NaZnAl in No. 74 / DFT-r2SCAN / shear modulus: 33 GPa / Young's modulus: 80 GPa
Ni2PtB in No. 63 / DFT-r2SCAN / shear modulus: 67 GPa / Young's modulus: 184 GPa
CuHg2InS4 in I-42m / DFT-r2SCAN / shear modulus: 20 GPa / Young's modulus: 53 GPa
Zr3Si in No. 86 / DFT-r2SCAN / shear modulus: 59 GPa / Young's modulus: 151 GPa
Pd2AgBi in Fm-3m / DFT-r2SCAN / shear modulus: 24 GPa / Young's modulus: 68 GPa
Sc2TeO6 in No. 19 / DFT-r2SCAN / shear modulus: 70 GPa / Young's modulus: 185 GPa
LN-type ZnTiO3 / DFT-r2SCAN / shear modulus: 79 GPa / Young's modulus: 208 GPa
Zr4TaN4 in No. 87 / DFT-r2SCAN / shear modulus: 143 GPa / Young's modulus: 359 GPa